bond scission of adsorbed NBN that gives BN* and N* on ruthenium (0001)
functional: harmonic transition-state theory on RPBE//rev-vdW-DF2
decadic logarithm of the forward rate coefficient in s⁻¹ at 200 °C: 0.6
decadic logarithm of the forward rate coefficient in s⁻¹ at 300 °C: 2.8
decadic logarithm of the forward rate coefficient in s⁻¹ at 400 °C: 4.3
log10 of the reverse reaction rate per site in s⁻¹ at unit coverages and 300 °C: -0.9

decomposition of surface-bound MoOBr<sub>3</sub> to surface-bound MoOBr<sub>2</sub> and Br on Mo(110) with 8.9 coadsorbed C atoms per nm², surface cell area 1.12 nm²
functional: harmonic transition-state theory on r2SCAN+rVV10//rev-vdW-DF2
remark: the same calculation in rev-vdW-DF2 missed its lab check on clean surfaces' barriers; the surface itself rearranges; an adsorbed state may be short-lived; the layer has a lower arrangement that the search missed; may include a further rebuilding of the surface
decadic logarithm of the forward rate coefficient in s⁻¹ at 200 °C: 12.4
decadic logarithm of the forward rate coefficient in s⁻¹ at 300 °C: 12.4
decadic logarithm of the forward rate coefficient in s⁻¹ at 400 °C: 12.4